Computed values

When diffusion of the interstitial C along the coincidence interface of Si-terminated CoSi2(111) with β-Si3N4(0001) (4:1 coincidence cell, rotation angle 0°, Si3N4 strained by -1.2% and -1.2%) is calculated with GGA-PBEsol (remark: the same calculation in r2SCAN missed its lab check; an idealized interface; the defect's lowest form includes an antisite, and might come apart; some host atoms leave their sites in the lowest form; depends on the coverage, as the cell is narrow), the segregation energy relative to the same defect in bulk CoSi2 (negative = favourable) is -0.64 eV.

When Cl interstitial near the amorphous Al2O3/amorphous InGa3Zn2O8 interface (a-InGa3Zn2O8, 1.3 Å from interface 2, neighbours 1 Ga + 1 In + 1 Zn at q = +1, 1 Ga + 1 Zn at q = -1) is calculated with HSE06 hybrid DFT (remark: one site in one model; the defect moves or rebonds away from this site), the net spin magnetic moment in charge state -1 is 0.00 Bohr magnetons, the nearest-neighbor distance of the Cl atom, to Zn, charge state -1 is 2.448 Å and the q_IAO(Cl), charge state -1 is -0.34 e.

When an O atom (neighbours Ga at 1.80 Å (which has 4 O), In at 2.04 Å (5 O), In at 2.13 Å (4 O); 2.54 Å from the defect) at interstitial H (charge -1; as H on metal; nearest metals Zn at 1.8 Å, In at 1.9 Å, Ga at 2.6 Å, Ga at 3.0 Å and In at 3.0 Å) in amorphous In-Ga-Zn oxide (In:Ga:Zn = 3:2:1) is calculated with r2SCAN meta-GGA (remark: such values missed their lab check; a learned potential made the glass; usually not the lowest form at this charge), the nuclear quadrupole coupling constant C_Q of ¹⁷O is 4.73 MHz and the EFG tensor asymmetry is 0.39.

When the gas-phase ligand exchange BBr3 + SiCl4 → BBr2Cl + SiBrCl3 is calculated with ωB97M-V//ωB97X-D3(BJ) (remark: not checked against measurements), the enthalpic barrier at 298 K from infinitely separated reactants along the singlet reaction path is 130.6 kJ mol⁻¹.

We ran GGA-PBEsol on the band of the O-H stretch of OH bonded to three La (the lower in wavenumber of 2 such; one mode per cell) at the reacting site before the step O-H* + MoO2Cl2 → O-MoO2Cl* + HCl on hydroxylated hexagonal La2O3(0001), with 10.0 OH per nm² (1.2 nm² cell) (remark: such values missed their lab check in r2SCAN+rVV10; one of several forms of this termination) and found that its harmonic vibrational frequency is 3658 cm-1.

When the ligand transfer F* + Sn(acac)2 → acac* + SnF(acac), which hands acac to a top Hf atom (originally bonded to 6 F) on non-crystalline HfOF2 (periodic surface cell, 1.39 nm² in area) is calculated with RPBE//r2SCAN+rVV10 (remark: r2SCAN+rVV10 missed its lab check on barriers; a lower path may exist; a more strongly bound state lies off this path; one site of one small amorphous model), the overall activation barrier including product desorption (maximum energy increase from any state to a subsequent one) is 0.41 eV.

We ran harmonic transition-state theory on r2SCAN+rVV10//rev-vdW-DF2 on the bond-breaking step H2O* → OH* + H* on iodine-precovered molybdenum (110), 6.2 I nm⁻² (slab area 1.12 × 10⁻¹⁴ cm² per cell) (remark: the same calculation in rev-vdW-DF2 missed its lab check on clean surfaces' barriers; any barrier to entering the layer is left out) and found that its log10(reaction probability per collision from the gas) at 300 °C, site blocking by the layer ignored is -2.5.

When cyclo[CH2CH2CH2CHCH] adsorbed on Rh(100) is calculated with r2SCAN+rVV10//rev-vdW-DF2 (remark: the same calculation in rev-vdW-DF2 missed its lab check on binding energies), the Gibbs free energy change on adsorption (harmonic) at 200 °C and 10 Pa is -0.70 eV, the Gibbs free energy change on adsorption (harmonic) at 300 °C and 10 Pa is -0.43 eV and the Gibbs free energy change on adsorption (harmonic) at 400 °C and 10 Pa is -0.16 eV.

We ran r2SCAN meta-GGA on Be on Si's site next to Mg on Si's site in 4H-SiC [P63mc] (on the hexagonal site of Si and the hexagonal site of Si, net spin 2 μB at charge 0 and 1 μB at charge -1, in a metastable form at charge -1) (remark: the spin is unsure; such energies were too low in their lab check) and found that its photon energy of vertical emission on electron capture at charge 0, if radiative is 1.97 eV, its vertical photoionization energy for electron emission from charge state -1 is 2.38 eV, its vertical emission energy for recombination of a valence band hole with the defect in charge state -1 is 0.23 eV and its vertical photoionization energy for hole emission from charge state 0 is 0.64 eV.

We ran PBEsol on HSE06 geometries on Te substituting for As adjacent to a Ga-on-As antisite in cubic gallium(III) arsenide (charge 0, spin 1/2, about Cs symmetry, nucleus: As with 4 Ga at 2.45 to 2.46 Å, 4.1 Å from the atom with the most spin, mean of 2 alike) and found that its CQ(⁷⁵As) is 10.9 MHz and its Voronoi spin population of the atom is 0.036 electrons.

We ran HSE06-D3(BJ)//r2SCAN+rVV10 on the ligand transfer F* + AlCl(CH3)2 → Cl* + AlF(CH3)2, which hands Cl to a top In atom (originally bonded to 6 F; already with 2 Cl in place of as many F) on InF3(01-12) (periodic surface cell, 1.17 nm² in area) (remark: r2SCAN+rVV10 missed its lab check on barriers; no saddle was found; the ligand ends on another atom) and found that its activation energy from the adsorbed state is 1.94 eV.

We ran HSE06 hybrid DFT on missing O atom with H added, near the boundary of amorphous SiO2 on amorphous InGaZnO4 (z = 0.1 Å into amorphous SiO2, with z = 0 at interface 2) (remark: one site in one model; the passivant doesn't stay bonded at the defect; its depth differs with its charge) and found that its net spin magnetic moment in charge state +3 is 0.00 Bohr magnetons, its nearest-neighbor distance of the H atom, to O, charge state +3 is 0.978 Å and its q_IAO(H), charge state +3 is 0.38 e.

When Gd,F-codoped t-ZrO2 (P42/nmc) with 12.5% Gd on the cation sublattice and 6.25% F on the anion sublattice (zero pressure, one Zr28Gd4O60F4 SQS) is calculated with r2SCAN+rVV10 (remark: this method missed its lab check), the ΔE vs. Pca2_1 is 9.1 meV per formula unit.

We ran rev-vdW-DF2 on the band of the N-H stretch of hydrogen-bonded NH bonded to two Si (one mode per cell) at the reacting site after the step Ru(chd)(CO)3 → Ru(chd)(CO)2* + CO (chd = 1,3-cyclohexadiene) on NH2/NH-terminated β-Si3N4(0001) (6.0 NH2 nm⁻², 6.0 NH nm⁻²) (computational cell 1.5 nm² in area) (remark: not checked against measurements; the product may have lower forms) and found that its infrared intensity I⊥ (per cell, field perpendicular to the surface plane) is 8.4 km/mol.

We ran r2SCAN on r2SCAN+rVV10 geometries on a polar o-phase (Pca21) Hf0.5Zr0.5O2 (010) film with 6 layers of metal ions and vacuum on both sides (polar axis: c, ordering: alternate Hf and Zr planes, adsorbates: none) (remark: not checked against measurements; it may have no barrier to the lower form; only metastable) and found that its surface energy γ (mean of both faces) is 2.0 J/m², its ΔE vs. bulk monoclinic (P21/c) is 596.6 meV per cation and its magnitude of the vacuum potential step across the slab is 0.00 eV.

When the O atom (of those within 4 Å) whose 1s level changes most at an O vacancy holding one H (charge +1) in amorphous indium zinc oxide with an atomic In:Zn ratio of 1:2 is calculated with r2SCAN ΔSCF (remark: not checked against measurements; a learned potential made the glass; some sites include a lasting rearrangement of the glass), the O 1s ΔBE spread (1σ over 21 sites) is 0.29 eV.

We ran r2SCAN+rVV10 on rev-vdW-DF2 geometries on an ordered monolayer of the amine C18H39N (R-NH2 → RNH2*, R = octadecyl) on pristine (010) surface of β-Ga2O3 (areal density 1.46 nm⁻², 1-molecule supercell) (remark: not checked against measurements; the uncoated surface has a lower, rebuilt form) and found that its average reaction energy per adsorbate (uncoated surface and gas as reference, negative = favourable) is -3.52 eV.

When decomposition of RuF5* to RuF4* + F* on Ru/Si-terminated RuSi(110) in the CsCl structure type, preloaded with 10.3 H/nm² (slab area 0.97 × 10⁻¹⁴ cm² per cell) is calculated with harmonic transition-state theory on optB88-vdW//rev-vdW-DF2 (remark: the same calculation in rev-vdW-DF2 missed its lab check on clean surfaces' barriers; the barrier may be far too high, as the path may not begin at the reactant's lowest pose; the layer rearranges into a higher form than its reference, and a lower one may exist; the barrier may be far too high, as the top wasn't joined to the reactant; no saddle, as the path falls straight to the products; may be too fast, as any rise to the separated fragments isn't counted), the log10(reaction probability per collision from the gas) at 300 °C, site blocking by the layer ignored is 0.0.

When polar orthorhombic (Pca21) ZrO2 with Y on 6.25% of the cation sites and W on 3.12% of the cation sites (stress-free, one quasi-random Zr29Y2WO64 cell, lowest unconstrained path found for polarization reversal in 32 formula units) is calculated with r2SCAN meta-GGA (remark: not checked against measurements), the polarization reversal barrier is 20.4 meV per formula unit.

When a C atom (bonded to 2 H, C and Ga; C-C 1.53 Å, C-Ga 1.98 Å; one of 2 alike) of intact adsorbed GaEt3 on hydroxylated m-ZrO2(-111) at a bridging OH coverage of 4.5 nm⁻² (adsorbed at an areal density of 0.75/nm²) is calculated with HSE06 ΔSCF on r2SCAN+rVV10 geometries (remark: its lab check passed, but had no case like this; a bond of the surface opens), the EB(C 1s) (adsorbate-free surface E_vac = 0, calibrated to one experimental line) is 288.02 eV.

We ran rev-vdW-DF2 on the band of the O-H stretch of hydrogen-bonded OH bonded to Si (one mode per cell) at the reacting site before the step O-H* + O-Ru(C5H5)* → (O)2Ru* + CpH (earlier: RuCp2 binds at O-H and loses Cp as CpH) on amorphous SiO2 with 4.1 OH per nm² (1.5 nm² cell) (remark: such values missed their lab check in r2SCAN+rVV10; one small patch, and a learned potential made the glass) and found that its harmonic vibrational frequency is 3347 cm-1.

When the reaction Si-O + HBr → Si-Br + H-O of one molecule with one Si-O bond in hydrogen-free a-SiOC containing 9 at.% carbon (Si42C10O64 cell) (attack at the Si of one SiO3C1 unit, 1.68 Å bond picked for low saddle-point energy, leaving O shared by 2 Si with a bridging angle of 125°) is calculated with r2SCAN+rVV10 (remark: this method missed its lab check on reaction energies; the glass is a bond-switching model), the Gibbs free energy of reaction at 25 °C with each gas at 1 bar is -0.35 eV, the Gibbs free energy of reaction at 400 °C with each gas at 1 bar is 0.22 eV and the Gibbs free energy of reaction at 900 °C with each gas at 1 bar is 0.94 eV.

When P on Te's site in BiSbTe3 [P2/m] (an ordered alloy, on the 2n site with 1 Sb + 2 Bi neighbours at a mean 3.04 Å, with the pure elements as reservoirs) is calculated with r2SCAN+rVV10 with HSE06 band edges (remark: an unsure finite-size correction; not checked against measurements), the defect formation energy at mid-gap is 0.89 eV and the preferred defect charge q with the electron chemical potential at mid-gap is -1 e.

When the reaction Sc(N(CH3)2)2* → Sc(CH3NCH2)(N(CH3)2)* + H* on Sc/Si-terminated ScSi(010) (axes c < a < b) is calculated with r2SCAN+rVV10//rev-vdW-DF2 (remark: the same calculation in rev-vdW-DF2 missed its lab check; the barrier may be too low, as DFT didn't follow the whole path), the intrinsic activation energy of the surface step, from the adsorbed reactant is 0.67 eV.

When the product complex of the gas-phase abstraction Cu(hfac)(cod) + OH → Cu(cyclo[CH2CH2CHCHCH2CHCHCH])(hfac) + H2O (doublet; cod: 1,5-cyclooctadiene, hfac: hexafluoroacetylacetonate) is calculated with PBE0-D3(BJ)//ωB97X-D3(BJ) (remark: not checked against measurements), the H_rel (298 K, separated reactants as zero) is -161.5 kJ mol⁻¹.

When an O atom (bonded to 3 In; to 4 In without the defect; 3.72 Å from the defect) at interstitial H (charge -1; as H on metal; nearest metals In at 1.8 Å, In at 2.3 Å, In at 2.4 Å, In at 3.6 Å and In at 3.7 Å) in amorphous indium zinc oxide with an atomic In:Zn ratio of 5:1 is calculated with r2SCAN meta-GGA (remark: not checked against measurements; a learned potential made the glass; usually not the lowest form at this charge; includes a lasting rearrangement of the glass; without the cell's charged background, about 0.2 eV higher per unit of positive charge; with the core hole its sign may differ), the initial-state O 1s core-level binding energy shift relative to the O average in the defect-free film is 0.25 eV and the change in the atom's initial-state O 1s binding energy on introducing the defect is -0.23 eV.

We ran r2SCAN meta-GGA on W migration by the interstitial mechanism in Ta4N3 [I4/mmm] (vacancy-ordered rock-salt structure) and found that its net atomic charge of W from Bader analysis, lowest-energy state is -0.20 e, its magnetic moment of W in the lowest-energy state is 0 Bohr magnetons, its defect relaxation volume in the ground state is 20.2 Å^3, its shortest W-N distance in the lowest-energy state is 2.28 Å and its shortest W-Ta distance in the lowest-energy state is 2.38 Å.

When the nitrogen-vacancy–hydrogen complex near the interface of Al2O3-capped GaN(0001) (4.1 Å inside GaN from interface 1, Al2O3/GaN on the (0001) Ga face) is calculated with TASK (remark: one site in one model; one charge is only metastable; the passivant doesn't stay bonded at the defect; its depth differs with its charge; the same calculation in HSE06 missed its lab check), the (+4/+3) charge transition level above the VBM of GaN is -0.15 eV, the (+4/+2) charge transition level above the VBM of GaN is -0.95 eV and the (+3/+2) charge transition level above the VBM of GaN is -1.74 eV.

We ran rev-vdW-DF2 on the band of the symmetric C-H stretch of CH3 bonded to N (2 modes per cell) at the reacting site after the step SiMe3(NMe2) → SiMe3* + NMe2* on uncovered (111) face of copper (computational cell 0.9 nm² in area) (remark: not checked against measurements; the product may have lower forms) and found that its infrared intensity I⊥ (per cell, field perpendicular to the surface plane) is 4.8 km/mol.

We ran PBE0-D3(BJ)/SMD//B3LYP-D4 on W–O bond cleavage in WO2(OH)-OWO2OH (a cluster model of WO3) by HF2⁻ in aqueous solution (microsolvated by 2 extra waters, 1 mol/L etchant, metal binds the entering ligand first) (remark: this method missed its lab check; includes the metal's uptake of water; the metal may hold too few waters; forms with a further bridge, which can be much lower, were left out) and found that its Gibbs free energy of association of the separated reactants into the reactant complex at 25 °C is -40.9 kJ mol⁻¹, its free energy of the W–F bond-forming transition state TS1 relative to the isolated reactants at 25 °C is -23.1 kJ mol⁻¹, its free-energy difference at 25 °C (first intermediate, with the bond intact and a non-water entering group attached to the metal, minus separated reactants) is -58.0 kJ mol⁻¹, its Gibbs energy change from the separated reactants to transition state 2 (formation of the W–F bond accompanied by hydrogen transfer) at 25 °C is -32.4 kJ mol⁻¹, its Gibbs free energy of the second intermediate (bond intact, new non-water ligand on the metal) relative to the separated reactants at 25 °C is -73.6 kJ mol⁻¹ and its G_rel of the product complex (25 °C, reference: infinitely separated reactants) is -54.6 kJ mol⁻¹.

When the reaction AlH(acac)* → Al(acac)* + H* on Al/Cu-terminated θ-CuAl2(101) (acac: acetylacetonate) is calculated with r2SCAN+rVV10//rev-vdW-DF2 (remark: this method puts whole depositions too far uphill), the reaction energy relative to isolated adsorbed species, without coadsorbate interactions is 0.19 eV.

When 6-layer WS2 stacked AbA BcB CaC BcB CaC AbA from bottom to top (site order: bottom to top, uppercase = anion) is calculated with optB86b-vdW (remark: not checked against measurements), the cell parameter a (kept at the isolated-layer value) is 3.168 Å, the out-of-plane potential difference (top minus bottom, in vacuum) is -172.5 mV and the vertical 2D polarization (up is positive) is -1.527 pC/m.